According to DFT-r2SCAN, the nitrogen-on-oxygen substitutional defect in amorphous indium-gallium-zinc oxide (In:Ga:Zn molar ratio of 4:1:1) (charge +1, as N bonded to an O, with O bonded to In at 2.14 Å, In at 2.48 Å, and N bonded to In at 2.15 Å, In at 2.19 Å, In at 2.19 Å) (remark: a learned potential made the glass) has an O-N bond length of 1.479 angstrom, a highest harmonic wavenumber of the defect with the host atoms frozen of 798 cm^-1, a Bader charge on that O atom of -0.86 e and a Bader charge on that N atom of -0.84 e.